First-principles data

Formula; Symmetry; Functional; Result
C11H8BrNO3; P-1; r2SCAN+rVV10 shifted to the HSE06 gap; "RI (long-wavelength limit) 1.94; ε_inf 3.77; refractive index at a wavelength of 589 nm 2.15; long-wavelength birefringence 0.877; birefringence at a wavelength of 589 nm 1.283; optical absorption edge at 1 μm⁻¹ (direct transitions only) 2.60 eV"
Cs2NpO2Br4; C2/m; r2SCAN+U; "absolute value of the spin moment μS at the Np site (SOC included) 0.76 μ_B; total spin moment M_spin with spin–orbit coupling (SOC) 0.93 μB per formula unit"